Computed values

HfZrO4 (hafnium zirconium oxide) (No. 2), Cd_Zr, ordered alloy / r²SCAN / shortest Cd–O bond length, q = -1 2.16 Å / displacement of Cd from the lattice site in charge state -1 0.08 Å